Calculated properties

Within hybrid DFT (HSE06), Ba2ThCu2S5 [C2/m] is found to have an energy of formation of -1.78 eV/atom.